Calculated properties

Within PBEsol, In2Sc2Cd2O7N (Cm) (close pair) is found to have a minimum N–N separation of 1.503 angstrom.